Simulation summary

Q: What does GGA-PBE give for Sn2KRbO3 in R-3m (remark: doubtful: the cell and its end members may not have kept one structure)?
A: The energy of mixing from K2Sn2O3 and Rb2Sn2O3 in the R-3m structure is 3.388 meV/atom.